DFT results

With RPBE//rev-vdW-DF2, we obtain for MoO2Br2(ads) → MoO2Br(ads) + Br(ads) on Mo(110) at a H precoverage of 5.3 nm⁻² (1.12 nm² cell) (remark: it may split as it lands) a forward activation barrier from the adsorbed reactant of 0.42 eV.

With r²SCAN+rVV10//rev-vdW-DF2, we obtain for SiBr2Cl(ads) → SiBrCl(ads) + Br(ads) on TiSi(210) (Si termination, b < c < a setting) (remark: the same calculation in rev-vdW-DF2 missed its lab check) a forward activation barrier from the adsorbed reactant of 0.11 eV.